Computed values

crystal  space group  system  method  remark  result
freestanding (101)-oriented tetragonal Hf0.5Zr0.5O2 (P42/nmc) thin film with a thickness of 6 cation layers  -  indexing cell: 3.6 × 3.6 × 5.2 Å, cation order: alternating Hf/Zr planes, surface cell: 1×2, adsorbates: none  one-shot HSE06 on r²SCAN+rVV10 orbitals and geometries  not checked against measurements; the k-mesh can miss a band edge  E_vac − E_CBM(bulk) at the surface with the higher vacuum level 2.25 eV; E_vac − E_CBM(bulk) at the face with the lower vacuum level 2.22 eV
Au3 cluster on H-terminated Si(111) (one H per top Si atom)  -  lowest-energy motif found, surface reactions not excluded  r²SCAN+rVV10  it reacts with the surface, and a lower structure may well be missing  closest Au···Au contact within the cluster 2.64 angstrom; minimum distance to surface H atoms 1.71 angstrom; cluster net spin magnetic moment from Hirshfeld analysis 0.4 Bohr magnetons; cluster adhesion energy referenced to the unrelaxed gas-phase cluster in its supported shape (positive means bound) 4.08 eV
copper dialuminide (CuAl2)  I4/mcm, #140  0.2 at.% Cu-rich  r²SCAN + dilute-defect thermodynamics  this method missed its lab check on diffusion in compounds; a lower path may exist  apparent basal-plane diffusion activation energy at 300 °C, Cu antisite–vacancy complex mechanism, formation plus migration 1.59 eV; total effective activation energy for diffusion perpendicular to the c axis by vacancy pairs (divacancies) at 300 °C, formation plus migration 3.00 eV
tetragonal P42/nmc Hf0.5Zr0.5O2 with Si substituting 6.25% of the cations  -  +1% biaxial strain relative to the polar phase's (001) plane, lowest-energy orientation for this phase, one Hf15Zr15Si2O64 SQS cell  HSE06 on r²SCAN+rVV10 geometries  the same calculation in r2SCAN+rVV10 missed its lab check; the tetragonal cell is distorted, and is tetragonal only on average  energy difference ΔE w.r.t. the monoclinic (m) film 37.2 meV per formula unit